DFT results

[DFT (PBEsol)] hexagonal B2 Nb4 Sb1 Sn1 (No. 187): average DOS within approximately ±0.2 eV of the Fermi level = 0.335 states/eV per atom, modulus of rigidity (Hill average) = 96.28 GPa, Young's modulus (Voigt–Reuss–Hill average) = 242.5 GPa, single-crystal elastic constant C11 = 257.7 GPa, single-crystal elastic constant C12 = 87.47 GPa, single-crystal elastic constant C13 = 140.2 GPa
[MS-PBEl] monoclinic ordered Ga₀.₅Al₀.₅BN₂ (No. 6): directional harmonic mean hole mass ⟨1/mh*⟩⁻¹ = 0.730 m_0
[r2SCAN meta-GGA] trigonal ordered Cd₀.₃₇₅Zn₀.₆₂₅S₀.₆₂₅Se₀.₃₇₅ (No. 156): crystallographic density Dx = 4.814 g/cm^3, average nearest-neighbor distance = 2.426 angstrom, a = 4.004 angstrom, lattice parameter c = 26.38 angstrom, average distance from the Cd site to its 4 nearest neighbors = 2.515 angstrom
[DFT (PBEsol)] orthorhombic ordered Sr₀.₅Ca₀.₅AuP (No. 44): cell volume per atom = 21.4 Å^3/atom